{"formula": "a-SiO2 surface, F surface density 4.1 nm⁻²", "case": "ligand transfer F* + SiCl3(CH3) → Cl* + SiFCl2(CH3), which hands Cl to a top Si atom (originally bonded to 3 O and 1 F), 1.45 nm² supercell", "xc": "ωB97M-V//r2SCAN+rVV10 with a CCSD(T) cluster correction", "remark": "r2SCAN+rVV10 missed its lab check on barriers; one patch of a glass that a learned potential made; the surface is metastable, as it has a lower form", "forward activation barrier starting from the adsorbed reactant [eV]": 2.18, "TS energy relative to separated reactants [eV]": 1.65, "Ea,rev (from the adsorbed products) [eV]": 1.88, "highest overall barrier between any state and a later state, with the desorption step counted [eV]": 2.18}